a zero-bias junction of w-Al0.67Sc0.33N(0001) with Ti-terminated TiN(111) on both sides (8 cation planes, ordered zigzag-chain alloy, strained rock-salt TiN (film lattice), abrupt monodomain, Pt replacing the metal of the top electrode's first plane, P away from the top interface) was studied in PBEsol with a finer k-mesh on r2SCAN+rVV10 geometries (remark: the same calculation in HSE06 missed its lab check; the electrode is strained by up to 5.6%; an electrode reconstructed), where its electron Schottky barrier height with polarization pointing away from the interface equals 1.42 eV, its electron barrier height for polarization directed toward the interface equals 1.40 eV, its E_F − E_V at the interface that the polarisation points away from equals 1.41 eV and its Schottky barrier for holes Φ_Bp (P toward the contact) equals 1.43 eV.
gaseous In(C13H30N3S)(Me)2 (C13H30N3S has SMILES CC(C)(C)N=S(C)(=NC(C)(C)C)[N-]C(C)(C)C) (from the crystal with space group P21/c, 8 formula units per primitive cell, hypothetical packing copied from the Al analogue, an ordered model of a disordered crystal) was studied in rev-vdW-DF2, where its dipole moment equals 1.31 D, its average In–N bond length equals 2.237 angstrom and its average In–C bond length equals 2.174 angstrom.
Within rev-vdW-DF2, an ordered monolayer of the carboxylic acid C12H24O2 (R-COOH → RCOO* + H*, R = undecyl, H* on a surface anion) on bare wurtzite ZnO(10-10) (3.98 molecules per nm², 2 per cell) is found to have a number of gauche defects in the tails of 0 per cell, an average number of bonds between adsorbate and surface, N_b of 1.5 per molecule and a mean bond length between adsorbate O and surface Zn of 1.97 angstrom.
Within r2SCAN ΔSCF on r2SCAN+rVV10 geometries, an O atom (bonded to C, and to 2 Mo of the surface; one of 2 alike) of intact adsorbed Co(CO)3(NO) on pristine molybdenum (110) substrate (surface concentration Γ = 0.89 nm⁻²) (remark: its lab check passed, but had no case like this) is found to have an O 1s core-level binding energy (CLBE, Fermi-level reference, aligned to one measured peak) of 531.32 eV.